| Formula | Space group | System | Theory | Remark | Result |
|---|---|---|---|---|---|
| TaCr2Mo8 | C2/m | - | DFT (r2SCAN) | - | volumetric mass density 10.51 g/cm^3; mean nearest-neighbour distance 2.649 Å; a-axis lattice constant 12.86 Å; cell parameter along the b axis 4.398 Å; length of lattice vector c 6.795 Å; β angle of the conventional unit cell 120.1 ° |
| RuCoNi2Si8 | R-3m, no. 166 | -2% uniaxial strain along [1-100] | MACE-MPA-0 (machine-learned potential) | - | volume 14 A^3/atom |
| K2TeI6 (potassium hexaiodotellurate(IV)) | R-3, no. 148 | - | r²SCAN+D3(BJ) | - | Voigt–Reuss–Hill shear modulus 3.85 GPa; Hill-averaged Young's modulus 10.50 GPa; C11 19.17 GPa; C12 10.60 GPa; C13 9.51 GPa |
| TaMoFe4 | P-3m1 | +2.4% biaxial strain in the (0001) plane | DFT-PBEsol | doubtful | near-Fermi-level density of states (DOS, window half-width ≈ 0.4 eV) 1.282 states/eV per atom; spin polarization P close to the Fermi level -5.22 %; highest spin moment of any atom 1.341 μ_B; total energy per atom referenced to zero strain 16.72 meV atom⁻¹; mean biaxial stress (tension positive) 9.237 GPa |
| tetragonal strontium tin oxide | - | -3.6% uniaxial strain along [110], other dimensions held | DFT-PBEsol | doubtful | reciprocal of the direction-averaged inverse hole effective mass 1.565 m_e |
| Pd3Ni2 | C2/c | no spin | DFT-PBEsol | - | computed bandgap energy 0.0 eV |
| Ta3Pt3Cu4 | P3m1, no. 156 | on the lattice of Ta3Co3Cu4 | r²SCAN-L | - | near-Fermi-level density of states (DOS, window half-width ≈ 0.2 eV) 0.541 states/eV per atom |
| fluorite-type PtSn2 | Fm-3m, no. 225 | +1.5% biaxial strain in the (111) plane | DFT (r2SCAN) | - | computed bandgap energy 0.0 eV |
| TiGaO3 | R3c, no. 161 | - | r²SCAN+SOC | - | magnetic moment 0.2 μ_B/atom |
| Ti4Mo | I4/m, no. 87 | +1.5% uniaxial strain along [100], other dimensions held | DFT-PBEsol | - | near-Fermi-level density of states (DOS, window half-width ≈ 0.2 eV) 1.556 states/eV per atom; total energy per atom referenced to zero strain 1.421 meV atom⁻¹; applied uniaxial stress (σ > 0 for tension) 2.591 GPa |
| Cs3Rb3Bi2 | P3m1, no. 156 | +1.6% biaxial strain in the (0001) plane, other dimensions held | hybrid DFT (HSE06) | - | mean nearest-neighbour distance 3.905 Å; d_min(Cs–first shell) 3.942 Å; distance from Cs to its farthest first-shell neighbor 4.367 Å |
| Rb2VBr5 | I4mm, no. 107 | -0.8% uniaxial strain along [001] | WC | - | magnetic moment 0.2 μ_B/atom |
| AlB4NP4 | R3m | - | PET-OMat-S (machine-learned potential) | - | volume 12 A^3/atom |
| Na2InAlS4 | I-4, no. 82 | - | DFT (r2SCAN) | - | incompressibility 35 GPa |
| Zn3Sb2 (trizinc diantimonide) | C2/m, no. 12 | - | PET-MAD-S 1.6 (machine-learned potential) | - | volume 25 A^3/atom |
| tetragonal CHN | I4mm, no. 107 | at 1 GPa | r²SCAN+D3(BJ) | - | volume 11 A^3/atom |